Calculated properties

Q: What does GGA-PBEsol give for the band of the Ge-H stretch of GeH2 bonded to two Si (4 modes per cell) at the reacting site before the step H* + H* → H2(g) (with one atom from each of two neighbouring top atoms that aren't dimerised (GeH-H and GeH-H); each site atom also has an outer H) on H-covered Si(001)-2×1 (2.4 nm² cell) (remark: not checked against measurements)?
A: The infrared intensity (per cell, field normal to the surface) is 35 km/mol.

Q: What does r2SCAN + transition-state theory with a kT/h prefactor give for a Si dangling bond backed by three C near the nitrided SiO₂/4H-SiC interface on the polar faces (0.7 Å into the 4H-SiC from interface 1, the Si face, (0001), of 4H-SiC against nitrided SiO2, total charge 0, reaction: Si• + HF → Si-F + H) (remark: one path at one site in one model; the products have a lower arrangement; not checked against measurements)?
A: The log10 of the zero-point-corrected reverse rate per second (at 125 °C) is -0.4 and the log10 of the zero-point-corrected reverse rate per second (at 400 °C) is 5.3.

Q: What does RPBE//r2SCAN+rVV10 give for the reaction SiH2* → SiH* + H* (decomposition of an adsorbed fragment; the group's H moves to a surface Si atom that is bonded to its site) bridging neighbouring atoms of two dimers in one row (Si and Si) on otherwise clean Si(001)-(2×1) with one subsurface C atom directly below the reaction site (lateral cell area of 2.36 nm²) (remark: r2SCAN+rVV10 missed its lab check on barriers; a state with two lone dangling bonds may have a lower, spin-polarized form)?
A: The activation barrier is 0.41 eV and the reverse barrier is 0.64 eV.

Q: What does r2SCAN+rVV10 give for the reaction Al(PMe3)* + 3 F* → Al vacancy + AlF3(PMe3)(g) at a top Al atom (originally bonded to 5 F) on α-AlF₃(112̄0) slab (A = 1.39 nm² per surface cell) (remark: not checked against measurements)?
A: The desorption energy of the etch product is 4.40 eV.

Task: estimate the rev-vdW-DF2 result for CH₃CHCH₂ adsorbed on the Cu(111) surface.
Answer: zero-point energy change on adsorption 0.02 eV, net Bader charge on the adsorbate 0.02 e, work function change on adsorption (one adsorbate per 0.9 nm²) -0.82 eV and highest harmonic wavenumber of the adsorbate 3099 cm-1

Task: estimate the scalar-relativistic r2SCAN result for an isolated neutral He–Si atom pair (lowest-energy electronic solution found, classical scattering integral over the repulsive part of the pair potential, energy as ECM) (remark: not checked against measurements).
Answer: momentum-transfer cross section (at 100 eV) 1.11 Å², momentum-transfer cross section (at 300 eV) 0.484 Å², momentum-transfer cross section (at 1000 eV) 0.144 Å² and momentum-transfer cross section (at 3000 eV) 0.0413 Å²

Task: estimate the scalar-relativistic r2SCAN result for an isolated neutral Tc–Ru atom pair (energetically lowest electronic state obtained).
Answer: energy of the next electron configuration found above the lowest (1.4 Å apart) 0.05 eV, energy of the next electron configuration found above the lowest (1.5 Å apart) 0.05 eV, energy of the next electron configuration found above the lowest (1.6 Å apart) 0.02 eV, energy of the next electron configuration found above the lowest (1.8 Å apart) 0.01 eV and energy of the next electron configuration found above the lowest (2 Å apart) 0.14 eV

Task: estimate the rev-vdW-DF2//r2SCAN+rVV10 result for bis(ethylcyclopentadienyl)ruthenium adsorbed on a full inhibitor layer of pivalic acid (bound by tBuCOOH + OH* → C5H9O2* + H2O; 2.8 per nm²) on amorphous SiO₂ surface bearing 4.1 OH groups per nm² (slab cell with a surface area of 1.45 nm²) (remark: not checked against measurements; one patch of a glass that a learned potential made; the slab has a lower form).
Answer: molecular adsorption energy (negative if bound) -0.57 eV